| Compound | Symmetry | Case | Theory | Remark | Result |
|---|---|---|---|---|---|
| ScSe2 | C2/m, #12 | temperature: 600 K | DFT (r2SCAN) | - | median mean free path of heat carriers 14 nm; median v_g of heat-carrying phonons 2.2 km s⁻¹; median phonon lifetime (heat-carrying modes) 6.3 ps |
| Al8ZrC7 | R-3m, #166 | - | r2SCAN+SOC | The undoped crystal's own electrons and holes change the coefficient by 10 μV/K or more up to 10²⁰ per cm³ at 300 K, up to 10²¹ at 600 K and up to 10²¹ at 900 K, and the second set's often at heavier doping and lower temperature too. Those values, of which some even have their sign reversed, hang on the overlap, and on giving electrons and holes the same relaxation time. r2SCAN can close a real gap. HSE06 gives these bands a gap of 0.30 eV | n_i at room temperature 8.9e+19 cm^-3; n_i at 600 K 1.9e+20 cm^-3; n_i at 900 K 2.9e+20 cm^-3 |